Al5Sb3Te3 (Pmm2) by r²SCANh -> total magnetic moment per atom 0.0 μB per atom
Al3 Hf2 Zn1 (0001) (R-3m) by r2SCAN -> E_surf 1.9 J m-2
Sn(SO3)2 (tin(IV) sulfite) (Pa-3), spin-restricted by HSE06 -> formation enthalpy -1.3 eV per atom
N3 Sr3 W1 (P63/m) by r2SCAN -> formation enthalpy -1.0 eV per atom